Calculated properties

Q: What does HSE06+D3(BJ) give for Nb₂S₄Se₂W (Cm, no. 8) (remark: doubtful: it includes the strain energy of another functional's geometry)?
A: The energy of mixing from Nb2WSe6 and Nb2WS6 in the C2/m structure is 4.278 meV/atom.

Q: What does PET-MAD-S 1.6 (machine-learned potential) give for Nb₂S₂Se₄W (Cm, no. 8) (remark: doubtful: it includes the strain energy of another functional's geometry)?
A: The energy of mixing from Nb2WSe6 and Nb2WS6 in the C2/m structure is -2.148 meV/atom.